formula & system & method & remark & result \\
\hline
isolated slab with 8 metal-atom layers built from bulk ferroelectric Pca21 Hf$_{0.5}$Zr$_{0.5}$O$_2$ in the (101) orientation & polar axis c, Hf and Zr in alternate planes, 1×2 cell, with 3 × (F⁻ added on the positive face and O replaced by F on the negative face) per 74 Å² cell & r2SCAN+rVV10 & not checked against measurements & effective coordination number in cation layer 7, counted from the positively polarized surface 6.6; effective coordination number in cation layer 8, counted from the positively polarized surface 5.0 \\
slab model of the tetragonal HfO$_2$ (100) surface (P42/nmc, free-standing, 8 cation layers) & indexed on a 3.6 × 3.6 × 5.2 Å cell, with 1 × (O replaced by 2 F) on each face per 37 Å² cell & r2SCAN+rVV10 & not checked against measurements; it may have no barrier to the lower form; only metastable & effective coordination number in cation layer 7, counted from the surface with the higher vacuum level 7.0; effective coordination number in cation layer 8, counted from the surface with the higher vacuum level 5.8 \\
isolated slab with 8 metal-atom layers built from bulk ferroelectric Pca21 ZrO$_2$ in the (011) orientation & polar axis c, with 1 H2O taken up on each face per 38 Å² cell & r2SCAN+rVV10 & not checked against measurements; it may have no barrier to the lower form; only metastable & effective coordination number in cation layer 7, counted from the positively polarized surface 6.3; effective coordination number in cation layer 8, counted from the positively polarized surface 5.7 \\